First-principles data

At the r2SCAN+rVV10 level, HfS<sub>3</sub>Sr in C2/m shows an average Bader volume per Sr atom of 18.5 Å3, an average Bader volume per Hf atom of 12.3 Å3 and an average Bader volume per S atom of 29.9 Å3.